Simulation summary

Formula	System	Functional	Remark	ΔE_elec(singlet − triplet) [eV]
gaseous Si(OtBu)⁻	triplet, anion of: (tert-butoxo)silicon	PBE0-D3(BJ)//ωB97X-D3(BJ)	the singlet is spin-contaminated, so the true gap is probably about twice this	0.17
gaseous RhF2Cl	name: chlorodifluororhodium	r²SCAN-D4//ωB97X-D3(BJ)	the singlet is spin-contaminated, so the true gap is probably about twice this	0.33
gaseous MoH4	name: molybdenum tetrahydride	PBE0-D3(BJ)//ωB97X-D3(BJ)	the singlet is spin-contaminated, so the true gap is probably about twice this	0.49
gaseous CH2	name: methylene	B2GP-PLYP-D3(BJ)//ωB97X-D3(BJ)	the singlet is spin-contaminated, so the true gap may differ much	0.32
gaseous Al(NH3)⁻	triplet, in loosely held pieces, anion of: amminealuminium	r²SCAN-D4//ωB97X-D3(BJ)	the singlet is spin-contaminated, so the true gap is probably about twice this	0.12
gaseous TiCl(NMe2)	name: chloro(dimethylamido)titanium	PBE0-D3(BJ)//ωB97X-D3(BJ)	the singlet is spin-contaminated, so the true gap is probably about twice this	0.37
gaseous RhOBr2⁺	triplet, cation of: dibromooxorhodium	B2GP-PLYP-D3(BJ)//ωB97X-D3(BJ)	the singlet is spin-contaminated, so the true gap is probably about twice this	0.55
gaseous MoF2Cl2	name: dichlorodifluoromolybdenum	r²SCAN-D4//ωB97X-D3(BJ)	the singlet is spin-contaminated, so the true gap is probably about twice this	0.42
gaseous Ti(OH)⁻	triplet, anion of: hydroxotitanium	ωB97M-V//ωB97X-D3(BJ)	the singlet is spin-contaminated, so the true gap is probably about twice this	0.40
gaseous Mo(MeCp)(CO)⁻	triplet, anion of: carbonyl(methylcyclopentadienyl)molybdenum	PBE0-D3(BJ)//ωB97X-D3(BJ)	the singlet is spin-contaminated, so the true gap may differ much; a ground state's spin is unsure	0.04
gaseous Ga(PH3)⁻	triplet, anion of: (phosphine)gallium	B2GP-PLYP-D3(BJ)//ωB97X-D3(BJ)	the singlet is spin-contaminated, so the true gap is probably about twice this	0.13
gaseous Ge2	name: digermanium	r²SCAN-D4//ωB97X-D3(BJ)	the singlet is spin-contaminated, so the true gap is probably about twice this	0.14
gaseous WCl2(OH)⁺	triplet, cation of: dichloro(hydroxo)tungsten	ωB97M-V//ωB97X-D3(BJ)	the singlet is spin-contaminated, so the true gap may differ much; a ground state's spin is unsure	0.01
gaseous VOF	name: fluorooxovanadium	r²SCAN-D4//ωB97X-D3(BJ)	the singlet is spin-contaminated, so the true gap is probably about twice this	0.19
gaseous MoSCl2	name: dichlorosulfidomolybdenum	PBE0-D3(BJ)//ωB97X-D3(BJ)	the singlet is spin-contaminated, so the true gap is probably about twice this	0.31
gaseous VOBr	name: bromooxovanadium	ωB97M-V//ωB97X-D3(BJ)	the singlet is spin-contaminated, so the true gap is probably about twice this	0.42
gaseous TaH	name: tantalum monohydride	PBE0-D3(BJ)//ωB97X-D3(BJ)	the singlet is spin-contaminated, so the true gap is probably about twice this; a ground state's spin is unsure	0.19
gaseous NiBr⁺	triplet, cation of: nickel monobromide	ωB97M-V//ωB97X-D3(BJ)	the singlet is spin-contaminated, so the true gap is probably about twice this; a ground state's spin is unsure	0.43
gaseous IrCp(PMe3)	name: (cyclopentadienyl)(trimethylphosphine)iridium	ωB97M-V//ωB97X-D3(BJ)	the singlet is spin-contaminated, so the true gap is probably about twice this	0.21
gaseous W(O)Me⁻	triplet, anion of: methyloxotungsten	ωB97M-V//ωB97X-D3(BJ)	the singlet is spin-contaminated, so the true gap is probably about twice this	0.33
gaseous TiHCl	name: chlorohydridotitanium	B2GP-PLYP-D3(BJ)//ωB97X-D3(BJ)	the singlet is spin-contaminated, so the true gap is probably about twice this	0.43
gaseous RuClBr2⁺	triplet, cation of: dibromochlororuthenium	r²SCAN-D4//ωB97X-D3(BJ)	the singlet is spin-contaminated, so the true gap is probably about twice this; a ground state's spin is unsure	0.38
gaseous AlMe(acac)⁻	triplet, anion of: (acetylacetonato)(methyl)aluminium	ωB97M-V//ωB97X-D3(BJ)	the singlet is spin-contaminated, so the true gap is probably about twice this; a ground state's spin is unsure	0.02
gaseous NiCpH	name: (cyclopentadienyl)hydridonickel	PBE0-D3(BJ)//ωB97X-D3(BJ)	the singlet is spin-contaminated, so the true gap is probably about twice this	0.41